First-principles data

Q: What does ωB97M-V//r2SCAN+rVV10 give for the etch step *OH + *OH → *O + H2O(g) (H2O forming from OH and a neighbouring OH; once the site has reacted with 2 HBr) on bare monoclinic ZrO2(-111) (1.33 nm² cell) (remark: not checked against measurements; the initial surface may have a lower form)?
A: The reaction energy including product desorption is 2.64 eV and the reaction energy to the adsorbed products, before desorption is 0.82 eV.

Q: What does HSE06 give for an Y atom occupying a C lattice site in beta-silicon carbide?
A: The nearest-neighbour distance dNN of Y (neighbour: C), charge +1 is 2.45 Å, the off-center displacement of Y (charge state +1) is 0.90 Å, the nearest-neighbour distance dNN of Y (neighbour: Si), charge 0 is 2.45 Å and the off-center displacement of Y (charge state 0) is 0.96 Å.

Q: What does r2SCAN+rVV10 give for a surface O atom (bonded to 3 Al; accepting an H bond from O; 2.9 Å below the adsorbate-free surface's top heavy atom) beside reacted MeSO3H (split into CH3O3S (on Al) and H (on O)) on amorphous Al2O3 surface at a coverage of 7.2 OH per nm² (θ = 0.90 nm⁻²) (remark: one small patch, and a learned potential made the glass; the surface is metastable, as it has a lower form; other products may be lower)?
A: The smallest bond length d(O–Al) is 1.81 Å, the distance from O to its farthest bonded Al neighbor is 1.90 Å and the hydrogen-bond distance to the H of the donor O–H group is 1.58 Å.

Task: estimate the r2SCAN-D4//ωB97X-D3(BJ) result for the gas-phase dissociative ionization e⁻ + TiF4(NCMe) → TiF3(NCMe) + F⁺ + 2 e⁻ (NCMe: acetonitrile) (remark: not checked against measurements).
Answer: thermochemical threshold at 0 K 23.23 eV

Q: What does transition-state theory on optB88-vdW//r2SCAN+rVV10 give for the reaction Ru(dmbd)(CO)3 → RuC9H10O3(NH2)* (in which the surface's Si-N bond parts, with what it took from the surface in brackets; Ru(dmbd)(CO)3 = tricarbonyl(2,3-dimethylbutadiene)ruthenium) at a full inhibitor layer of acetic acid (bound by AcOH + NH2* → C2H3O2* + NH3; 4.3 per nm²) on amorphous Si3N4, surface groups: 4.3 NH2/nm² + 4.3 NH/nm² (1.16 nm² supercell, gas pressure 10 Pa) (remark: not checked against measurements; its edge-sharing tetrahedra may be unusually reactive; one patch of a glass that a learned potential made; the slab has a lower form; with estimated vibrations)?
A: The Arrhenius activation energy of the surface reaction starting from the adsorbed state at 250 °C is 1.72 eV, the log10 of the rate constant from the adsorbed state in s⁻¹ at 250 °C is -5.5, the log kb (base 10, backward reaction, s⁻¹) at 250 °C is -1.7 and the base-10 logarithm of the reactive sticking coefficient, 250 °C is -16.2.

Task: estimate the transition-state theory on rev-vdW-DF2//r2SCAN+rVV10 result for the reaction HfCp(NMe2)3 → Hf(C5H5)(NMe2)2* + NMe2* (HfCp(NMe2)3 = (cyclopentadienyl)tris(dimethylamido)hafnium) at a full inhibitor layer of hexafluoroacetylacetone (enol) (bound by Hhfac → C5HO2F6* + ½ H2; 2.5 per nm²) on clean ruthenium (0001) surface (1.57 nm² supercell, gas pressure 10 Pa) (remark: not checked against measurements; from a constrained structure, not a true saddle; the final products' energy is unknown; the inhibitors move aside, over an unknown barrier; with estimated vibrations).
Answer: log10 of the net rate per site in s⁻¹ at 150 °C, for this reaction in the absence of competing ones -32.8, log10 of the net rate per site in s⁻¹ at 250 °C, for this reaction in the absence of competing ones -27.8 and log10 of the net rate per site in s⁻¹ at 350 °C, for this reaction in the absence of competing ones -24.5

Q: What does LAK on r2SCAN geometries give for an O atom (bonded to 2 Ga and 2 Zn; to 2 Ga and 1 Zn without the defect; 3.12 Å from the defect) at an O vacancy (charge 0; the missing O was bonded to 2 Ga and 1 Zn; nearest metals Zn at 1.6 Å, Ga at 1.6 Å, Ga at 2.7 Å, Zn at 3.7 Å and Ga at 3.7 Å) in amorphous Ga-Zn oxide (Ga:Zn = 1:1) (remark: such values missed their lab check; a learned potential made the glass)?
A: The nuclear quadrupole coupling constant C_Q of ¹⁷O is 5.07 MHz.

Task: estimate the RPBE + transition-state theory with a kT/h prefactor result for an O vacancy near the interface of monoclinic HfO2(001) on amorphous SiO2 (2.2 Å into the amorphous SiO2 from interface 1, total charge 0, reaction: Si-Si + H2O → Si-OH + H-Si) (remark: one path at one site in one model; a route with other bond changes is lower; an end point may not be fully relaxed; may include a change elsewhere in the stack; not checked against measurements).
Answer: log10 kf (kf in s⁻¹, ZPE-corrected) at 125 °C -6.9, log10 kf (kf in s⁻¹, ZPE-corrected) at 400 °C 1.4, common logarithm of the zero-point-corrected back-reaction rate in s⁻¹ at 125 °C -17.5 and common logarithm of the zero-point-corrected back-reaction rate in s⁻¹ at 400 °C -4.9

Task: estimate the PBEsol ΔSCF on HSE06 geometries result for an O atom (bonded to 2 Si at 1.60 to 1.70 Å with an angle of 152°; 2.3 Å from the defect's centre; 1.0 Å into the amorphous SiO2 from the Si/SiO2 interface at the channel's upper face) at interstitial H (charge -1; 0.9 Å into the amorphous SiO2 from the Si/SiO2 interface at the channel's upper face) in a stack of HfO2/SiO2 on Si(001) (remark: atoms' shifts narrowly missed their lab check; one small model of the interface).
Answer: ΔEB(O 1s) relative to the average inside the defect-free amorphous SiO2 on the upper channel surface -1.58 eV, initial-state part of the O 1s shift (relative to the mean line inside the amorphous SiO2 on the channel's upper face without the defect) -0.82 eV and final-state (screening) part of the O 1s shift (relative to the mean line inside the amorphous SiO2 on the channel's upper face without the defect) -0.76 eV

Task: estimate the rev-vdW-DF2 result for the reaction Al(Me-amd)(CH3)* → Al(Me-amd)* + CH3* on Co(0001) (Me-amd: N,N'-dimethylacetamidinate).
Answer: d(Al–C) at the transition state for the bond being cleaved 2.53 Å, magnitude of the TS imaginary frequency with the slab atoms held fixed 127 cm-1, net Bader charge on the adsorbate in the activated complex 0.06 e and zero-point vibrational energy correction to the forward reaction barrier -0.08 eV

Q: What does harmonic transition-state theory on rev-vdW-DF2 give for CH3C(O)CHO* dissociation to CH3C(O)CO* + H* at the (111) surface of copper (remark: this method missed its lab check on barriers)?
A: The base-10 logarithm of the forward reaction rate constant in s⁻¹ at 200 °C is 4.4, the base-10 logarithm of the forward reaction rate constant in s⁻¹ at 300 °C is 6.1, the base-10 logarithm of the forward reaction rate constant in s⁻¹ at 400 °C is 7.3, the log10 of the reverse rate coefficient in s⁻¹ per surface site at 300 °C, for unit coverages of the reacting species is 8.8 and the log10 of the fraction of gas-phase collisions with the surface that lead to reaction at 300 °C is -3.1.

Task: estimate the RPBE result for Ge on Si's site in TiSi2 (Cmcm) (the 4c Si site whose nearest neighbor is Si at 2.38 Å) (remark: not checked against measurements).
Answer: relative formation energy of Ge (most stable site = 0) under extreme Ti-rich conditions, at which a native defect forms at no energy cost 0.00 eV, relative formation energy of Ge (most stable site = 0) under extreme Si-rich conditions, at which a native defect forms at no energy cost 0.00 eV and formation energy above that of the most favorable Ge site, for chemical potentials at the middle of their allowed range 0.00 eV

Q: What does HSE06 give for a N atom occupying an O lattice site complexed with a Ge atom occupying an In lattice site in bixbyite indium oxide (charge +1, spin 1/2, on the In site with 6 O at a mean 2.18 Å, about C1 symmetry, nucleus: In with 6 O at 2.12 to 2.29 Å, 4.06 Å from the atom with the most spin) (remark: this charge is never the stable one)?
A: The ∫(ρ↑ − ρ↓) dV over the atom's Voronoi cell is -0.001 electrons.

Q: What does r2SCAN-D4//ωB97X-D3(BJ) give for gaseous InBr3(OMe2) (name: tribromo(dimethyl ether)indium) (remark: not checked against measurements)?
A: The vertical IP is 9.50 eV, the adiabatic ionisation potential (AIP) is 9.24 eV, the E(neutral) − E(anion) with both at the neutral equilibrium geometry is 0.50 eV, the adiabatic electron affinity (optimised anion fragmented but still loosely held together) is 1.80 eV and the VDE of the anion (dissociated into weakly bound fragments) is 3.47 eV.

Task: estimate the ωB97X-D3(BJ) result for the transition state of the gas-phase reaction MoOF4 + cyclo[NHSiH2NHSiH2] → Mo(cyclo[NSiH2NHSiH2])(OH)F4 (singlet path; second reactant: a molecular model of a silazane ring of two Si; surface modeled: silicon nitride).
Answer: imag. freq. (abs. value) 1117 cm-1 and Hirshfeld charge of the first reactant fragment 0.01 e

Task: estimate the r2SCAN+rVV10 result for the reaction Si3H8(g) → SiH(SiH3)2* + H* (dissociative adsorption) at neighbouring atoms of two dimers in one row (bare Si and bare Si) on Si(001)-(2×1):H surface, apart from the reacting sites (cell cross-section 2.36 nm² parallel to the surface).
Answer: zero-point energy correction to the adsorption energy before reaction 0.02 eV and zero-point energy correction to the reaction energy from the separated reactants to the product 0.05 eV

Task: estimate the rev-vdW-DF2//r2SCAN+rVV10 result for the reaction O(surface) + 2 HF(g) → 2 F(surface) + H2O(g) on F-substituted α-quartz SiO2(0001) (0.7 O nm⁻² removed from the clean siloxane surface, 2 F added per O removed) (simulation cell with a 1.44 nm² cross-section parallel to the surface) (remark: not checked against measurements).
Answer: coverage-averaged reaction energy, 0 → this coverage -1.73 eV

Q: What does B3LYP-D4/C-PCM give for the third transition state in the aqueous oxidation of the Si-As bond of SiH2(OH)-AsH2 (a cluster model of arsenic-doped silicon) by peracetic acid (3 further explicit waters, etchant at 1 mol/L, multistep oxidation; at this point: Si-As breaks)?
A: The silicon–arsenic separation along the bond to the leaving group is 2.677 Å and the unsigned wavenumber of the imaginary mode is 125 cm-1.

Task: estimate the ωB97M(2)//PBE0-D3(BJ) result for the gas-phase reaction InPhCl2 → InCl2 + Ph (remark: not checked against measurements).
Answer: BDE_298 310.6 kJ/mol

Task: estimate the HISS result for an O vacancy near the interface of SiO2 on Si(001) (model 2) (2.5 Å into the amorphous SiO2 from interface 1, at a site bonded to 2 Si) (remark: one site in one model; shallow levels aren't counted).
Answer: q for all EF within the Si band gap 0.00 e

Task: estimate the ωB97X-D3(BJ) result for the product complex of the gas-phase reaction Ru(C2H5)Cp(CO)2 + SiH(NH2)3 → RuH(C2H5)(CO)2 + Si(NH2)3(cyclo[CHCHCHCHCH]) (singlet; second reactant: a molecular model of a hydride on nitride; surface modeled: silicon nitride).
Answer: Si-C internuclear distance for the bond formed in going from reactants to products 1.89 Å and Mayer bond index of the Si-C bond that the reaction creates 0.95

Q: What does r2SCAN+rVV10//rev-vdW-DF2 give for Mo((CH3)3CN)2(C2H5)Cl adsorbed on Mo(110) (remark: the same calculation in rev-vdW-DF2 missed its lab check; a bond is so stretched that an adsorbate may be little more than its pieces; some starts fell apart, so it may be short-lived)?
A: The ΔEf (vs. Mo(s), CH4(g), NH3(g), HCl(g), H2(g)) is 3.14 eV.

Q: What does scalar-relativistic Hartree-Fock give for a two-atom system of uncharged Cl and Te in free space (lowest-energy state found, classical scattering from the repulsive branch, as a function of c.m. collision energy) (remark: not checked against measurements)?
A: The elastic momentum-transfer cross section Qm at 100 eV is 4.68 Å², the elastic momentum-transfer cross section Qm at 300 eV is 2.76 Å², the elastic momentum-transfer cross section Qm at 1000 eV is 1.39 Å² and the elastic momentum-transfer cross section Qm at 3000 eV is 0.670 Å².

Q: What does r2SCAN+rVV10 give for (Ca, Si)-codoped w-Al0.67Sc0.33N with Ca on 4.17% and Si on 4.17% of cation sites (σ = 0, single SQS configuration, Al28Sc16Si2Ca2N48)?
A: The average Z*_Born(Al) for directions perpendicular to c is 2.66 e, the mean transverse (Born) effective charge Z*T of Al for displacement and polarization along c is 2.77 e, the average Z*_Born(Sc) for directions perpendicular to c is 2.97 e, the mean transverse (Born) effective charge Z*T of Sc for displacement and polarization along c is 3.23 e, the average Z*_Born(Si) for directions perpendicular to c is 3.19 e and the mean transverse (Born) effective charge Z*T of Si for displacement and polarization along c is 3.48 e.

Q: What does rev-vdW-DF2 give for CH3CH(CH3)NCH2 adsorbed on Si-terminated CoSi2(111) (remark: this method missed its lab check on binding energies)?
A: The G_ads (harmonic), 10 Pa, 200 °C is -0.06 eV, the G_ads (harmonic), 10 Pa, 300 °C is 0.24 eV and the G_ads (harmonic), 10 Pa, 400 °C is 0.52 eV.

Task: estimate the ωB97X-D3(BJ) result for the oxidative addition CuI(g) + HCl(g) → CuHClI(g) (remark: a species has a lower, rearranged form; the path may end in a higher isomer of the product; a species is a high-lying triplet, not what would really form).
Answer: entropy change of the reaction at 298 K and 1 bar -105.2 J/(mol K) and reaction zero-point energy change ΔE_ZPE 1.1 kJ/mol

Q: What does PBE0-D3(BJ) give for gaseous AlMe2(SiH3)?
A: The distance from the central Al to the ligand C atom is 1.956 Å, the distance from the central Al to the ligand Si atom is 2.464 Å, the central Al atomic charge from intrinsic atomic orbitals is 0.93 e and the Bader charge of the central Al atom is 2.19 e.

Task: estimate the scalar-relativistic MP2 result for a two-atom system of uncharged He and Os in free space (lowest electronic state found, relative to the separated-atom limit) (remark: not checked against measurements).
Answer: pair potential V(r) at r = 0.35 Å 685.9 eV, pair potential V(r) at r = 0.4 Å 483.7 eV, pair potential V(r) at r = 0.45 Å 347.3 eV and pair potential V(r) at r = 0.5 Å 253.1 eV

Q: What does ωB97M-V//ωB97X-D3(BJ) give for gaseous [NbCl5]2 (name: niobium pentachloride dimer)?
A: The Nb 4d character of the excess-electron orbital in the relaxed anion is 69 %, the Cl 3p character of the excess-electron orbital in the relaxed anion is 25 %, the proportion of the added electron's orbital lying outside the occupied shells of the free atoms at the optimized anion geometry is 6 % and the RMS orbital radius of the additional electron in the relaxed negative ion is 1.6 Å.

Task: estimate the HSE06 result for Tc on C's site in C (Fd-3m) (in its lowest form at each charge).
Answer: formation energy change ΔE_form of the defect in charge state 0 for a -1.5% hydrostatic change in cell volume 580 meV, formation energy change ΔE_form of the defect in charge state 0 for a +1.5% hydrostatic change in cell volume -565 meV, E_f(ε) − E_f(0) for charge state q = 0, biaxial strain ε = -2% in the (001) plane, most favorable orientation 1244 meV, E_f(ε) − E_f(0) for charge state q = 0, biaxial strain ε = +2% in the (001) plane, most favorable orientation -1385 meV, formation energy at -1% strain under [110] uniaxial stress relative to the unstrained crystal, charge state 0, energetically most favourable orientation 302 meV and formation energy at +1% strain under [110] uniaxial stress relative to the unstrained crystal, charge state 0, energetically most favourable orientation -345 meV

Q: What does GGA-PBEsol give for the (221) boundary between rutile SnO2 grains tilted symmetrically about [1-10] (remark: not checked against measurements; the cut leaves faces that lie above the crystal's plain ones)?
A: The interfacial work of separation is 1.96 J/m².

Task: estimate the r2SCAN with HSE06 band edges result for an As atom occupying an O lattice site in ceria (CeO2) (Fm-3m, no. 225) (chemical potentials referenced to the elemental phases) (remark: an unsure finite-size correction; not checked against measurements).
Answer: defect formation energy E^f for a mid-gap Fermi level 4.28 eV and favoured charge state with the Fermi energy at the middle of the band gap 5 e